{"formula": "Bi5SbS2Te7", "sg": "No. 8", "xc": "DFT-LDA", "remark": "doubtful: it includes the strain energy of another functional's geometry", "formation energy from the elements [eV/atom]": -0.21}